Computed values

Within HSE, the Zr-O pair (Zr_In–O_i) in bixbyite In2O3 [Ia-3] (in its lowest form at each charge) (remark: the pair may not be bound; the supercell may bias an open shell's anisotropy; not checked against measurements) is found to have a (dE_f/dε_∥)_min over orientations, (001) biaxial strain, tension positive, q = +2, E_F = E_VBM of -133 meV/%, a biaxial strain coefficient of the defect formation energy ((001) plane, tensile positive), highest value over all orientations, charge state +2, Fermi energy at the valence-band edge of -80 meV/%, a strain derivative of the defect formation energy for uniaxial stress along [110] (tensile strain positive), charge state +2, E_F at the VBM, minimum over defect orientations of -71 meV/% and a max ∂E_form/∂ε for [110] uniaxial stress, tension positive, maximum taken over orientations, charge state q = +2, ε_F = VBM of -16 meV/%.

Within DD-r2SCAN, the Al-Cu pair (Al_Hf–Cu_i) in baddeleyite-type HfO2 (in its lowest form at each charge) (remark: the supercell may bias an open shell's anisotropy; not checked against measurements) is found to have a strain derivative of the defect formation energy, dE_f/dε, for biaxial tension in the (001) plane, q = +1, E_F at the VBM of 87 meV/% and a ∂E_form/∂ε for [100] uniaxial loading with free lateral relaxation, tensile strain positive, charge +1, Fermi energy at the VBM of 25 meV/%.

Within r²SCAN, the C-La pair (C_Al–La_Al) in alpha-Al2O3 (in its lowest form at each charge) (remark: the supercell may bias an open shell's anisotropy; not checked against measurements) is found to have a strain derivative of the defect formation energy, dE_f/dε, for biaxial tension in the (001) plane, q = +2, E_F at the VBM of -277 meV/%, a strain derivative of the defect formation energy for uniaxial stress along [100] (tensile strain positive), charge state +2, E_F at the VBM, minimum over defect orientations of -137 meV/% and a max ∂E_form/∂ε for [100] uniaxial stress, tension positive, maximum taken over orientations, charge state q = +2, ε_F = VBM of -41 meV/%.

Within r²SCAN, the Mg-K pair (Mg_Si–K_i) in alpha-quartz SiO2 (in its lowest form at each charge) (remark: the supercell may bias an open shell's anisotropy; depends on the cell's size; not checked against measurements) is found to have a strain derivative of the formation energy in charge state 0 under tensile biaxial strain in the (001) plane of -238 meV/%, a lowest slope of formation energy vs. tensile strain among defect orientations, uniaxial stress along [100], charge 0 of -171 meV/% and a maximum ∂E_form/∂ε over orientations, uniaxial tension along [100] with lateral relaxation, charge state 0 of -30 meV/%.